formula	symmetry	system	method	result
CaV2O5	#59	-	DFT (r2SCAN)	volume 12.4 Å³ per atom
ZnTi6N4	#194	double counting: following, bands: r2scan, kelvin: 600	r2SCAN+DMFT at 600 K	magnetic-ion contribution to the states at the poorer edge of the DMFT gap (0 if there is no gap or a wide band sets it) 0.00 %